monoclinic BiBr3 (P2_1/c) by r²SCAN+D4 -> calculated energy band gap 2.90 eV
GdMg5 (F-43m) by r2SCAN -> calculated energy band gap 0.00 eV
rhombohedral PtRaI6 (R-3) by DD-r²SCANH with spin-orbit coupling -> calculated energy band gap 1.25 eV
KMnSn3O8 (Cm) by r²SCAN+U -> calculated energy band gap 0.18 eV
trigonal ZrLi2N2 (P-3m1) by HSE06 -> calculated energy band gap 2.75 eV
monoclinic CrLi2O3 (C2/c) by r2SCAN -> calculated energy band gap 0.00 eV
cubic TlCsF3 (Fm-3m) by HSE06 -> calculated energy band gap 3.34 eV
orthorhombic Bi2Ca2Ra (Cmc2_1) by r²SCAN+rVV10 -> calculated energy band gap 1.04 eV
cubic ordered Zr0.75Ti0.25Co (Im-3m) by r2SCAN -> calculated energy band gap 0.00 eV
monoclinic Cr2Cd2O5 (C2/m) by r²SCAN+U -> calculated energy band gap 1.96 eV
Na6ZnO4 (P63mc) by HSE06 -> calculated energy band gap 3.18 eV
tetragonal Ru2Si3 by HSE06 -> calculated energy band gap 0.87 eV [measured: band gap 0.44 eV (tetragonal (high-temperature), high-temperature phase, from resistivity, resistivity vs temperature)]